## Au1 Ga1 La1 in No. 187
DFT-r2SCAN results
width of hyperbolic range: 0.00 eV
mean interband ε2 from 800 to 2500 nm: 36

## Ag1 Mg5 Zn4 in No. 123
DFT-r2SCAN results
width of hyperbolic range: 0.00 eV
mean interband ε2 from 800 to 2500 nm: 63

## Mg3Zn3Ga in C2/m
DFT-r2SCAN results
width of hyperbolic range: 0.00 eV
mean interband ε2 from 800 to 2500 nm: 48

## Ga1 In4 Sr5 in No. 123
DFT-r2SCAN results
width of hyperbolic range: 0.00 eV
mean interband ε2 from 800 to 2500 nm: 16